Within r2SCAN+rVV10, Rb3TbY2S6 (C2/m) is found to have an average volume of rubidium atoms by Bader partitioning of 27.1 Å^3, an average volume of terbium atoms by Bader partitioning of 16.3 Å^3, an average volume of yttrium atoms by Bader partitioning of 14.6 Å^3 and an average volume of sulfur atoms by Bader partitioning of 32.9 Å^3.
KBe2GaCl6 (C2/c) was studied in r2SCAN+rVV10, where its average volume of potassium atoms by Bader partitioning equals 21.5 Å^3, its average volume of beryllium atoms by Bader partitioning equals 1.8 Å^3, its average volume of gallium atoms by Bader partitioning equals 25.4 Å^3 and its average volume of chlorine atoms by Bader partitioning equals 29.9 Å^3.
beta1-K2ThF6 was studied in r2SCAN meta-GGA, where its average volume of potassium atoms by Bader partitioning equals 18.5 Å^3, its average volume of thorium atoms by Bader partitioning equals 16.6 Å^3 and its average volume of fluorine atoms by Bader partitioning equals 14.8 Å^3.
Within r2SCAN+U, BaCoIrO6 (P312) is found to have an average volume of barium atoms by Bader partitioning of 25.3 Å^3, an average volume of cobalt atoms by Bader partitioning of 7.0 Å^3, an average volume of iridium atoms by Bader partitioning of 10.7 Å^3 and an average volume of oxygen atoms by Bader partitioning of 13.9 Å^3.
Cs8I4Br3 (C2/m) was studied in r2SCAN+rVV10, where its average volume of cesium atoms by Bader partitioning equals 45.7 Å^3, its average volume of iodine atoms by Bader partitioning equals 62.8 Å^3 and its average volume of bromine atoms by Bader partitioning equals 52.3 Å^3.
Within r2SCAN meta-GGA, Ca3Pd4Ga4 (I-43m) is found to have an average volume of calcium atoms by Bader partitioning of 15.3 Å^3, an average volume of palladium atoms by Bader partitioning of 24.1 Å^3 and an average volume of gallium atoms by Bader partitioning of 21.4 Å^3.
HfTaSe4 (P2/m) was studied in r2SCAN+rVV10, where its average volume of hafnium atoms by Bader partitioning equals 12.9 Å^3, its average volume of tantalum atoms by Bader partitioning equals 13.7 Å^3 and its average volume of selenium atoms by Bader partitioning equals 29.4 Å^3.
Within r2SCAN meta-GGA, NaCa2LaS4 (P2/m) is found to have an average volume of sodium atoms by Bader partitioning of 9.3 Å^3, an average volume of calcium atoms by Bader partitioning of 13.5 Å^3, an average volume of lanthanum atoms by Bader partitioning of 21.1 Å^3 and an average volume of sulfur atoms by Bader partitioning of 33.9 Å^3.